Simulation summary

[a collision-limit estimate on PBE0-D3(BJ)] the gas-phase reaction Ta(CF3)Cl4 → TaCl4 + CF3 (remark: not checked against measurements): upper limit of log10 k∞ (k∞ in s⁻¹) at 200 °C = -1.6, upper limit of log10 k∞ (k∞ in s⁻¹) at 300 °C = 2.0, upper limit of log10 k∞ (k∞ in s⁻¹) at 400 °C = 4.5
[hybrid DFT (HSE06)] wurtzite GaN (space group P63mc), interstitial F next to interstitial F, charge -1, spin 1/2, about Cs symmetry: total spin-up minus spin-down population of the F atoms = 0.07 electrons, total spin-up minus spin-down population of the Ga atoms = -0.01 electrons, total spin-up minus spin-down population of the N atoms = 0.94 electrons
[DFT (r2SCAN)] amorphous mixed oxide of indium, gallium and zinc in the atomic proportions 1:1:4, 9 non-hydroxyl O atoms (those within 4 Å of the defect) at interstitial H (charge -1; as a hydroxyl; nearest metals Zn at 2.2 Å, Zn at 2.4 Å, Zn at 2.4 Å, Ga at 2.6 Å and In at 2.9 Å) (remark: not checked against measurements; a learned potential made the glass; it may ionize in a larger cell; metals trap two of the electrons, and in HSE06 such forms are almost never as stable as charge +1; without the cell's charged background, about 0.2 eV higher per unit of positive charge): site-averaged initial-state O 1s CLBE shift relative to the same sites without the defect = -0.20 eV
[r2SCAN+rVV10] m-phase Hf₀.₅Zr₀.₅O₂ (P21/c) with a titanium content of 12.5% of all cations, polar-phase (111) in-plane lattice, ε∥ = 0%, this phase in its lowest-energy epitaxial orientation, single quasirandom Hf₁₄Zr₁₄Ti₄O₆₄ supercell (remark: the monoclinic phase is strongly distorted): volumetric mass density = 7.474 g/cc, effective polar optical phonon frequency = 278 1/cm
[B2GP-PLYP-D3(BJ)//ωB97X-D3(BJ)] dissociative electron attachment to gas-phase CBrI₃ yielding CBrI₂⁻ + I (remark: not checked against measurements): thermodynamic threshold (T = 0 K) = -0.66 eV
[ωB97M-V//ωB97X-D3(BJ)] gaseous SeCl(NHMe), name: chloro(methylamido)selenium: Se 4p character of the orbital vacated on vertical ionization = 77 %, Cl 3p character of the orbital vacated on vertical ionization = 19 %, r_rms of the orbital vacated on vertical ionisation = 1.6 Å
[DFT (r2SCAN)] titanium disilicide (space group Fddd), V_Ti, a < b < c (remark: this method missed its lab check on diffusion in compounds): a-axis diffusion barrier = 3.83 eV, total activation enthalpy of diffusion along [100], ΔHf + ΔHm, at stoichiometry and 300 °C = 6.44 eV, activation energy for migration along [010] = 3.83 eV, total diffusion barrier along the b axis including defect formation, at stoichiometry and 300 °C = 6.44 eV, migration barrier along c = 3.83 eV, c-axis diffusion activation energy Q, E_f + Em, stoichiometric composition at 300 °C = 6.44 eV
[a mean-field microkinetic model on RPBE//rev-vdW-DF2 (worse than guessing on published processes)] thermally driven molybdenum ALD on (110)-oriented Mo with (η5-C5H5)Mo(CO)3H, HI and H₂ dosed in that order, doses: 10 Pa for 2 s then 100 Pa for 10 s then 100 Pa for 10 s, with 5 s purges (remark: this model missed its lab check; the model has no sink for the precursor's carbon, so any that stays limits growth; self-limited growth, with solid C favoured; the precursor alone deposits more if its residues can form a compound): net Mo atom uptake per ALD cycle at 300 °C = 0.89 atoms/nm²
[r2SCAN + T-matrix and Boltzmann transport] indium gallium zinc oxide (space group R3m), Ti_In, ordered approximant, 1e20 defects/cc, each with charge +1, excl. free-carrier scattering, directional avg. (remark: this method missed its lab check on dopants that give free carriers; the defect's scattering is probably a little low; the change in the bonds probably reaches beyond the atoms calculated; the real, disordered material conducts heat much less well): κL (300 K, boundary MFP 20 nm) = 5.26 W/m·K, κL (300 K, boundary MFP 100 nm) = 9.14 W/m·K, κL (300 K, boundary MFP 1000 nm) = 15.5 W/m·K
[ωB97X-D3(BJ)] gaseous Nb(C2H5)I4: μ = 1.38 D
[r2SCAN+rVV10//rev-vdW-DF2] CH₃CH(CH₂)CH₃ adsorbed on Al₃Sc(111) exposing both Al and Sc atoms (remark: the same calculation in rev-vdW-DF2 missed its lab check): formation energy ΔEf with respect to gaseous CH₄ and H₂ = 2.32 eV
[a mean-field microkinetic model on rev-vdW-DF2 (worse than guessing on published processes)] thermal ALD of Ru on Ru(0001) from Ru(Me-amd)2(CO)2, then O3, then H2, doses: 10 Pa for 2 s then 100 Pa for 10 s then 100 Pa for 10 s, with 5 s purges, Me-amd: N,N'-dimethylacetamidinate (remark: this model missed its lab check; the model has no sink for the precursor's carbon, so any that stays limits growth; no sign that the precursor is stable; the precursor may go on decomposing, so the real window may end far lower; the film may be impure): high-temperature end of the ALD window for a scan from 50 to 400 °C = 400 °C
[HSE06 on r2SCAN+rVV10 geometries] unsupported 3-cation-layer slab model of the rutile (P42/mnm) GeO₂ (001) surface, bare slab, symmetry preserved (remark: this method missed its lab check; keeps its phase only while its symmetry is held; the k-mesh can miss a band edge): IE from the bulk valence band edge (two-face mean) = 8.66 eV
[hybrid DFT (HSE06)] Si dangling bond (backed by three C) with P in place of the Si near the interface of SiO2 on the polar faces of 4H-SiC (model 3), at a depth of 0.7 Å in 4H-SiC, measured from interface 1 between its Si face (0001) and SiO₂ (remark: one site in one model; shallow levels aren't counted): equilibrium defect charge at EF − EV = 0, referenced to the 4H-SiC valence band = 1 e, thermodynamically stable charge state with the Fermi level at the 4H-SiC CBM = 0.00 e
[DLPNO-CCSD(T)/CBS//B3LYP-D4 plus ωB97M-V/SMD solvation with no outer waters] reaction [SiO₂(OH)₂]²⁻ + C₂H₄O₂ ⇌ [SiO₂(C₂H₃O₂)(OH)]²⁻ + H₂O in aqueous solution, ligand, in any protonation state: acetate (remark: not checked against measurements, and ωB97M-V/SMD's mean absolute error on binding constants is 8.1 log units): log_10 K (25 °C) = -0.2
[DFT (r2SCAN)] initially clean asymmetric-dimer Si(100)-p(2×2) with H added to a coverage of 3.4 × 10¹⁴ atoms/cm², recoil ejection of SiH from the surface, entire SiH fragment knocked perpendicularly away from the surface, initially held by 3 Si–Si bonds with its Si atom 1.39 Å lower than the highest atom, lateral cell area 1.18 nm², 0 K: mean length of its Si-Si bonds to the surface (before the kick) = 2.37 Å, Si-H bond length within the group (before the kick) = 1.49 Å, net Bader (AIM) charge on the group in the pre-recoil state = 0.10 e
[DFT (r2SCAN)] alpha-Al2O3 (space group R-3c), vacancy of O next to interstitial H, charge -1, C1 symmetry, local vibrational mode: the 3rd highest of 3: harmonic vibrational wavenumber = 966 1/cm
[DFT (r2SCAN)] amorphous mixed oxide of indium, gallium and zinc in the atomic proportions 1:3:6, Zn atom (bonded to 5 O; 3.78 Å from the defect) at an O vacancy (charge 0; the missing O was bonded to 1 In, 1 Ga and 2 Zn; nearest metals Ga at 1.7 Å, Zn at 1.7 Å, Zn at 1.9 Å, In at 2.8 Å and Ga at 3.5 Å) (remark: such values missed their lab check; a learned potential made the glass): ⁶⁷Zn quadrupole coupling constant (C_Q) = 14.1 MHz, electric field gradient asymmetry parameter = 0.27
[DD-PBE0 on HSE06 geometries] low quartz (silicon dioxide), C_O, q = -1, S = 1/2, approximately C1 symmetry: total spin-up minus spin-down population of the C atoms = 0.81 electrons, total spin-up minus spin-down population of the O atoms = 0.11 electrons, total spin-up minus spin-down population of the Si atoms = 0.08 electrons
[harmonic transition-state theory on optB88-vdW//rev-vdW-DF2] cleavage of oxygen from surface-bound RuO₂, with RuO and O both staying adsorbed, on RuAl(100) terminated by aluminum (remark: the same calculation in rev-vdW-DF2 missed its lab check on barriers; an earlier saddle may be higher; only an estimate, as no saddle converged): log₁₀ of the forward rate constant kf (s⁻¹) at 200 °C = 7.4, log₁₀ of the forward rate constant kf (s⁻¹) at 300 °C = 8.3, log₁₀ of the forward rate constant kf (s⁻¹) at 400 °C = 8.9, log10 kb (s⁻¹ per site, unit coverages) at 300 °C = 7.9, log10 of the probability of reaction per surface impingement from the gas at 300 °C = 0.0
[transition-state theory on ωB97M-V//r2SCAN+rVV10] hydroxylated m-ZrO₂(1̄11) with 4.5 bridging OH/nm², reaction O-H* + Hf(NMe2)4 → O-Hf(NMe2)3* + HNMe2 (Hf(NMe2)4 = tetrakis(dimethylamido)hafnium) at a full inhibitor layer of aniline (bound by aniline + OH* → C6H6N* + H2O; 2.3 per nm²), cell footprint 1.33 nm², gas pressure set to 10 Pa (remark: not checked against measurements; from a constrained structure, not a true saddle; the top may be a constrained point on the way into the layer; with estimated vibrations): common logarithm of the net per-site reaction rate in s⁻¹ at 150 °C, competition from other reactions ignored = 2.2, common logarithm of the net per-site reaction rate in s⁻¹ at 250 °C, competition from other reactions ignored = 1.2, common logarithm of the net per-site reaction rate in s⁻¹ at 350 °C, competition from other reactions ignored = 0.5
[B2GP-PLYP-D3(BJ)//ωB97X-D3(BJ)] dissociative electron attachment to gas-phase Hf(O)H yielding O⁻ and HfH (remark: not checked against measurements): thermodynamic threshold (T = 0 K) = 6.58 eV
[rev-vdW-DF2] hydroxylated m-HfO₂(1̄11) surface (OH coverage: 2.3 nm⁻² terminal, 2.3 nm⁻² bridging), band of the bend of OH bonded to two Hf (the 3rd highest in wavenumber of 5 such; one mode per cell) at the reacting site after the step (O)2HfCl2* + H2O → (O)2HfCl(OH)* + HCl (earlier: HfCl4 binds at O-H and loses Cl as HCl, then the grafted group loses Cl as HCl to another O-H), cell area 1.3 nm² (remark: not checked against measurements; the product may have lower forms): per-cell infrared absorption intensity for light polarized normal to the surface = 1.1 km/mol
[ωB97X-D3(BJ)] gaseous Si(tBu)F2⁺, singlet, cation of: (tert-butyl)difluorosilicon: center-to-ligand Si-C separation = 1.833 Å, center-to-ligand Si-F separation = 1.546 Å, bond angle ∠(C–Si–F) = 124 deg, bond angle ∠(F–Si–F) = 112 deg